Calculations on monoclinic YZrCu (space group C2/m) with r²SCAN yield a reflectivity at 450 nm of 59 %, a reflectivity at 550 nm of 59 %, a reflectivity at 633 nm of 61 % and a reflectivity at 650 nm of 61 %.

Calculations on cubic MnNiRhZn (space group F-43m) with r2SCAN + spin-orbit coupling yield a spin part of the magnetisation of 1.02 T.